Calculated properties

formula; case; functional; remark; result
amorphous SiO2 with 4.1 OH per nm²; "C atom (in C3H8HfN; bonded to 3 H and C) of the adsorbed product of the step O-H* + (O)2Hf(NEtMe)2* → (O)3Hf(NEtMe)* + HNEtMe (earlier: Hf(NEtMe)4 binds at O-H and loses NEtMe as HNEtMe, then the grafted group loses NEtMe as HNEtMe to another O-H), coverage 0.69 per nm²"; PBEsol ΔSCF on r2SCAN+rVV10 geometries; "its lab check passed, but had no case like this; one small patch, and a learned potential made the glass; the surface is metastable, as it has a lower form; the product may have lower forms"; C 1s BE (vs. E_vac of the adsorbate-free surface, one-point calibration to experiment) 290.44 eV
(2×2)-O/Ru(0001) (0.25 ML, hcp hollow); C atom (bonded to 2 H and 2 C) of intact adsorbed (2,4-dimethylpentadienyl)(ethylcyclopentadienyl)ruthenium, adsorption density 0.99 nm⁻²; PBEsol ΔSCF on r2SCAN+rVV10 geometries; "its lab check passed, but had no case like this; the hole is probably overscreened in this small cell"; C 1s XPS peak position on a Fermi-referenced binding-energy scale calibrated with one measured line 285.24 eV